Computed values

## PbZnS2 (lead zinc sulfide) (P3m1), lattice parameters set to PbZnSe2 values
LDA results
calculated band gap: 0.81 eV

## Ge2N2O (Cmc2_1), biaxial ε∥ = +2.4%, (100) plane
PBE results
longest distance from O to its first shell of neighbours: 1.793 Å
strain normal to the (100) plane: -1.073 %

## VIrSi (vanadium iridium silicide) (P-62m)
PET-OMat-S (machine-learned potential) results
shear modulus (Hill average): 84.42 GPa
Young's modulus (Hill average): 222.0 GPa
elastic constant C11: 335.0 GPa
elastic constant C12: 146.1 GPa
elastic constant C13: 154.5 GPa
elastic constant C33: 241.1 GPa

## PbSiCl6 (C2), [100] axis strained by +2.4%, remaining dimensions unchanged
RPBE+D3 results
hole mass (harmonic mean over directions): 2.694 m_e